Computed values

ferroelectric orthorhombic hafnium oxide, W incorporated on the Hf sublattice, charge -3, spin 1/2, about C1 symmetry, nucleus: W with 5 O at 2.03 to 2.32 Å and 1 Hf at 2.92 Å, part of the defect and with the most spin by r2SCAN on HSE06 geometries (remark: transition-metal guests' couplings missed their lab check; the electron may be partly the host's own; the orbital term is left out, and may be large; the isotropic part lacks core polarization; in a test radical the isotropic part was over 25% off the all-electron value) => b(¹⁸³W) (hyperfine tensor with A∥ = a + 2b) -20.4 MHz
ordered Hf0.5Zr0.5O2 [Pc, No. 7], interstitial H atom adjacent to W incorporated on the Hf sublattice, polar orthorhombic phase, Hf and Zr in alternate (001) planes, charge +1, spin 1, about C1 symmetry, nucleus: W with 7 O at 2.03 to 2.21 Å and 1 H at 2.41 Å, part of the defect and with the most spin by HSE06 hybrid DFT (remark: transition-metal guests' couplings missed their lab check; the orbital term is left out, and may be large; the isotropic part lacks core polarization; in a test radical the isotropic part was over 25% off the all-electron value) => b(¹⁸³W) (hyperfine tensor with A∥ = a + 2b) 9.68 MHz